V2MoCr (P4/mmm) by r²SCAN -> V-site Vzz -0.09 ×10²¹ V/m², (Vxx − Vyy)/Vzz at the V site 0.00, magnitude of e²qQ/h at the V site 0.111 MHz, V NQR frequency ν_NQR (highest line) 0.024 MHz, Mo-site Vzz -0.84 ×10²¹ V/m², (Vxx − Vyy)/Vzz at the Mo site 0.00
Na3Ba2EuBiSb2 (Amm2) by r²SCAN+rVV10 -> effective valence band density of states (300 K) 3.3e+20 per cm³, VB1–VB2 splitting in the spin channel of the VBM 0.00 eV, energy offset to the valence-band maximum of the other spin channel 0.84 eV
CeBi2O4Te (P4/mmm) by r²SCAN+U -> net μ_spin (SOC) 0.02 μB per formula unit
CsLaCdPo3 (Cmcm) by r²SCAN+rVV10 -> Bader partial charge averaged over Cs sites 0.76 e, Bader partial charge averaged over La sites 1.68 e, Bader partial charge averaged over Cd sites 0.36 e, Bader partial charge averaged over Po sites -0.94 e
Cu2AgZn2Al2 (C2/m) by r²SCAN -> Zn-site Vzz 1.12 ×10²¹ V/m², (Vxx − Vyy)/Vzz at the Zn site 0.43, magnitude of e²qQ/h at the Zn site 3.32 MHz, Zn NQR frequency ν_NQR (highest line) 0.961 MHz, Al-site Vzz 0.26 ×10²¹ V/m², (Vxx − Vyy)/Vzz at the Al site 0.05
ordered Rb0.5Li0.5GaBr4 (R-3) by r²SCAN+rVV10 -> minimum gallium–bromine bond distance d_min 2.33 Å, minimum lithium–bromine bond distance d_min 2.75 Å, minimum rubidium–bromine bond distance d_min 3.78 Å
SrCu3Ru4O12 (Im-3) by r²SCAN -> volume-specific absorption cross-section σ_abs/V of a small sphere in H₂O (400–700 nm) 16 μm²/μm³, volume-specific absorption cross-section σ_abs/V of a small sphere in H₂O (700–1350 nm) 14 μm²/μm³
Rb3HoSc2Te6 (C2/m) by r²SCAN+rVV10 -> effective mass of holes in the a direction 0.34 m_e, effective mass of holes in the b direction 0.34 m_e, mh* (⊥ ab plane) 2.9 m_e
Pd4Pt3Zn (C2/m) by r²SCAN -> minimum palladium–platinum bond distance d_min 2.71 Å, minimum palladium–zinc bond distance d_min 2.71 Å
Au (R-3m) by r²SCAN -> shortest Au–Au bond length 2.90 Å
Na2TlAg3Br6 (C2/m) by r²SCAN+rVV10 -> electron effective mass along [010] 0.49 m_e, electron effective mass along a direction 5° from the reciprocal axis c* 0.63 m_e, me* (5° from [100]) 1.3 m_e
AgOsCl2F6 (Cmmm), Mössbauer hyperfine parameters of 189Os by r²SCAN+rVV10 -> osmium isomer shift δIS (rel. to Ir-189 source) 0.25 mm/s
Co3InSn5 (P6/mmm) by r²SCAN -> Co 3d orbital occupancy per atom 7.9, band center ε_3d − EF of occupied Co states -2.06 eV, In 5s orbital occupancy per atom 1.6, band center ε_5s − EF of occupied In states -4.35 eV, In 5p orbital occupancy per atom 1.4, band center ε_5p − EF of occupied In states -4.10 eV
Ra2AmIrO6 (Fm-3m) by HSE06 -> computed electronic band gap 0.17 eV
BaAu2Zn6 (P4/mmm) by r²SCAN -> L* 89, a* value 1, color parameter b* -5, CIELAB chroma 5
C5H16CdCl2O9P2 (P-1) by r²SCAN+rVV10 -> electron effective mass mn* (density of states) 5.1 m_e, 300 K effective density of conduction-band states NC 2.9e+20 per cm³, spacing of the two lowest CBs 0.06 eV, hole effective mass mh* 18 m_e, mdh* 12 m_e, effective valence band density of states (300 K) 1e+21 per cm³
LaY4Se5 (C2/m) by r²SCAN -> volume 24.8 Å^3/atom
AuInSnS3 (Cmcm) by r²SCAN -> shear modulus 24.1 GPa, elastic modulus (E) 62.2 GPa, Poisson ratio 0.29, mass per unit volume 6.29 g/cm³, inverse volume compressibility 44.8 GPa, universal anisotropic index 1.0
ordered YGa4.5Al0.5 (P4/mmm) by r²SCAN -> volume 18.6 Å^3/atom
La6Sn2NF (Fm-3m) by r²SCAN+rVV10 -> Bader partial charge averaged over La sites 1.10 e, Bader partial charge averaged over Sn sites -1.92 e, Bader partial charge averaged over N sites -1.85 e, Bader partial charge averaged over F sites -0.91 e
BaCuIrO5 (P-1) by r²SCAN -> C24 19.5 GPa, C25 4.9 GPa, C26 -22.3 GPa, C34 -39.2 GPa, C35 -0.4 GPa, C36 -2.3 GPa
Pd8AuGe2 (Immm) by r²SCAN -> volume-specific absorption cross-section σ_abs/V of a small sphere in H₂O (400–700 nm) 19 μm²/μm³, volume-specific absorption cross-section σ_abs/V of a small sphere in H₂O (700–1350 nm) 4.3 μm²/μm³
Sr2CmOsO6 (P21/c) by HSE06 -> computed smallest valence-to-conduction band separation at the same k-point 2.47 eV
LaFe5As3 (Cmcm) by r²SCAN -> μ_0M_s 1.08 T, electron spin polarisation at εF -39 %